Calculated properties

* polar orthorhombic (Pca21) Hf0.5Zr0.5O2, (011) film at -2% biaxial strain, one quasi-random Hf16Zr16O64 cell: r2SCAN+rVV10 effective coordination number of Hf 6.8, mean bond length of Hf 2.120 Å, effective coordination number of Zr 6.8, mean bond length of Zr 2.133 Å, effective coordination number of O 3.4, mean bond length of O 2.125 Å